Q: What does LAK on r2SCAN geometries give for a Zn atom (bonded to 4 O; 3.36 Å from the defect) at interstitial H (charge -1; as a hydroxyl; nearest metals Zn at 2.5 Å, In at 2.7 Å, Ga at 2.9 Å, In at 3.0 Å and In at 3.0 Å) in melt-quenched amorphous InGaZnO4 (quench rate 270 K/ps) (remark: such values missed their lab check; a learned potential made the glass; it may ionize in a larger cell; metals trap two of the electrons, and in HSE06 such forms are almost never as stable as charge +1)?
A: The ⁶⁷Zn NMR quadrupolar coupling parameter C_Q is 18.1 MHz.